Computed values

r²SCAN run on TlSbF6 (space group R-3, no. 148) finished: electron effective mass = 1.00 m_e